DFT results

When the (001) surface of Ag9Au2Sb (C2/m) (slab: large) is calculated with DFT (r2SCAN), the S adsorption energy (r2SCAN) is 0.18 eV.
We ran DFT (r2SCAN) on orthorhombic Li1 Nb2 O5 (Cmcm) and found that its S adsorption energy (r2SCAN) is -2.14 eV.
When a (100)-oriented cubic Ga1 Ni2 O4 surface (Fd3̄m) is calculated with DFT (r2SCAN), the S adsorption energy (r2SCAN) is -0.49 eV.
We ran DFT (r2SCAN) on the (0001) surface of Ag37Pb2 (P-3) (slab: large) and found that its S adsorption energy (r2SCAN) is 0.12 eV.